DFT results

* RuNi(11-20) surface in P3m1, no. 156, 7.9 Å film: r2SCAN meta-GGA calculated band gap 0.00 eV